Calculated properties

the gas-phase reaction MoOCl4 + Si(OCH3)(OSiH3)3 → MoO(OSi(OSiH3)3)Cl3 + CH3Cl (second reactant: a molecular model of a methoxy group; surface modeled: silica) was studied in PBE0-D3(BJ)//ωB97X-D3(BJ) (remark: not checked against measurements), where its activation enthalpy at 298 K relative to the separated reactants on the singlet surface equals 184.7 kJ/mol. Within PW6B95-D3(BJ)//ωB97X-D3(BJ), the oxidative addition PtCl₂(CO)(g) + CH₃OH(g) → PtH(CH₃O)Cl₂(CO)(g) (remark: the same calculation in ωB97M-V missed its lab check on activation energies) is found to have an activation enthalpy at 298 K relative to the separated reactants on the singlet surface of 73.8 kJ/mol. Within PW6B95-D3(BJ)//ωB97X-D3(BJ), the gas-phase addition reaction of MoO₂Br₂ with HCl giving MoO(OH)Br₂Cl (remark: not checked against measurements; part of the path wasn't followed, so the barrier may be higher) is found to have an activation enthalpy at 298 K relative to the separated reactants on the singlet surface of 57.9 kJ/mol. the gas-phase reaction GeMe3(tBu) → GeHMe3 + Me2C=CH2 was studied in CCSD(T)//PBE0-D3(BJ) (remark: not checked against measurements), where its one-step activation enthalpy at 298 K equals 403.7 kJ/mol.